Simulation summary

DFT-LDA run on monolayer SnS in the SnS-type structure, zigzag lattice constant changed by +2%, armchair unchanged, internal coordinates relaxed from a polar input structure (remark: not checked against measurements; the polar form has no barrier to reversal; another form is lower than the polar one) finished: 2D stress σ along the armchair direction (σ > 0 for tension) = 0.36 N/m, zigzag-direction 2D stress (positive in tension) = 0.85 N/m
ωB97M-V//r²SCAN+rVV10 run on methylated amorphous SiO2 (a model of SiOCH), with 2.8 Si-CH3 and 1.4 OH per nm², reaction [C2H3O2]* + Ru(dmpd)2 → dmpd* + [C2H3O2]Ru(dmpd) (Ru(dmpd)2 = bis(2,4-dimethylpentadienyl)ruthenium) at a full inhibitor layer of acetic acid (bound by AcOH + OH* → C2H3O2* + H2O; 0.7 per nm²), 1.45 nm² cell (remark: not checked against measurements; a higher saddle may lie on the way; a spectator ligand has slipped on or left its metal; from a constrained structure, not a true saddle; one patch of a glass that a learned potential made; the slab may have a lower form) finished: energy of the transition state with respect to the separated reactants = 3.18 eV, activation energy from the adsorbed state = 3.89 eV
transition-state theory on optB88-vdW//r²SCAN+rVV10 run on amorphous HfO2 with 6.7 OH per nm², reaction O-H* + HfCl4 → O-HfCl3* + HCl at a full inhibitor layer of trimethoxy(propyl)silane (bound by Si(nPr)(OMe)3 + H* → SiC5H13O2* + CH4O; 2.5 per nm²), less one molecule per cell,, 1.19 nm² cell, gas at 10 Pa (remark: not checked against measurements; one patch of a glass that a learned potential made; with estimated vibrations) finished: Arrhenius activation energy at 250 °C, relative to the adsorbed state = 0.77 eV, log10(k/s⁻¹) from the adsorbed state at 250 °C = 5.7, lg(k_rev/s⁻¹), T = 250 °C = 7.0, Ea for desorption of the gaseous product (Arrhenius, 250 °C) = 0.38 eV, base-10 logarithm of the product desorption rate constant in s⁻¹ at 250 °C = 10.5, log10 of the reactive sticking coefficient at 250 °C = 0.0
r²SCAN+rVV10 + harmonic transition-state theory on rescaled rev-vdW-DF2 geometries and vibrations run on outward diffusion of N at the Si-terminated TaSi2(10-12) surface, 1.0 N atoms/nm², from its most stable site up to 2.15 Å deep to that on the surface (remark: not checked against measurements) finished: lg(k/s⁻¹) at 200 °C = 7.1, lg(k/s⁻¹) at 300 °C = 8.2, lg(k/s⁻¹) at 400 °C = 8.9
scalar-relativistic PBE0 run on neutral Ga atom interacting with a neutral Se atom in vacuum, lowest electronic state found, head-on collision, vs. center-of-mass energy (remark: not checked against measurements) finished: distance of closest approach r0 at E = 1000 eV = 0.588 Å, distance of closest approach r0 at E = 3000 eV = 0.4092 Å
rev-vdW-DF2//r²SCAN+rVV10 run on clean Si(001)-(2×1) surface, reaction Si2H6(g) → Si2H5* + H* (dissociative adsorption; Si2H5 goes to the Si atom and H to the As atom) at the two atoms of one dimer (bare Si and bare As), slab model with a 2.36 nm² lateral cell (remark: r2SCAN+rVV10 missed its lab check on barriers; a lower path may exist; its electronic state is in doubt) finished: barrier for the reverse reaction = 1.55 eV
rev-vdW-DF2 run on an adlayer of atomic I on Si-terminated HfSi(210) (axes b < c < a), 1.07 nm² cell finished: electron work function at a surface coverage of 0.9 nm⁻² = 4.90 eV, q_Bader per adsorbate (average, 0.9 nm⁻²) = -0.52 e, electron work function at a surface coverage of 1.9 nm⁻² = 5.19 eV, q_Bader per adsorbate (average, 1.9 nm⁻²) = -0.48 e, electron work function at a surface coverage of 2.8 nm⁻² = 4.74 eV, q_Bader per adsorbate (average, 2.8 nm⁻²) = -0.50 e
optB88-vdW//r²SCAN+rVV10 run on clean TiN(100), reaction Hf(NEtMe)4 → C12H31HfN4* + H* (by C-H scission, with the H going to the surface's N; Hf(NEtMe)4 = tetrakis(ethylmethylamido)hafnium), 1.16 nm² of surface per supercell (remark: not checked against measurements) finished: adsorbed-product state energy with respect to the isolated reactants = -1.48 eV
GGA-PBEsol run on hexagonal ruthenium (P6₃/mmc, #194), atomic O_ads on the (0001) face, unreconstructed vicinal (011̄9), close-packed A step (square microfacet), alternating A/B steps, avg. terrace width 10.5 Å, O site: fcc (mid-terrace), coordination: 3 Ru (terrace), 1 O/8.1 Å of step finished: height h above the ideal (unrelaxed) terrace = 1.34 Å, shortest O-Ru interatomic distance = 2.01 Å
r²SCAN+rVV10 run on Hf(NEtMe)4 adsorbed on bare monoclinic ZrO2(-111), coverage 0.75 × 10¹⁴ cm⁻², molecular state (remark: not checked against measurements) finished: Ead (negative values indicate attraction to the surface) = -3.62 eV
r²SCAN+rVV10 run on clean Si(001)-(2×1) with rebonded SB steps, reaction PH3(g) → PH2* + H* (dissociative adsorption) at the two atoms of the upper terrace's last dimer (bare Si and bare Si), slab model with a 4.73 nm² lateral cell (remark: this method missed its lab check on barriers; a bare dimer is flat rather than buckled in some state; the steps were kept buckled, though a level form with spins is lower in some methods) finished: activation barrier relative to the adsorbed state = 0.85 eV, ETS − E(separated reactants) = -0.43 eV
r²SCAN+rVV10//rev-vdW-DF2 run on CH₃CC(ads) → CH₂CC(ads) + H(ads) on Si-terminated CoSi₂(111) (remark: the same calculation in rev-vdW-DF2 missed its lab check) finished: reaction barrier measured from the adsorbed reactant = 1.68 eV